Calculated properties

Calculations on La2FeGaC (P4/mmm) with r²SCAN+rVV10 yield a mean atomic volume of 22 Å³/atom.
Calculations on a Bi substitutional on Te (Bi_Te) in MoNbSe3Te (P-3m1, #164) (site fraction 1/6) with r²SCAN+rVV10 yield a lattice parameter along the a axis of 3.404 Å, a c lattice constant of 26.89 Å, an average distance from the dopant site to its 3 nearest neighbors of 3.084 Å and a relative change in volume per atom of -0.932 %.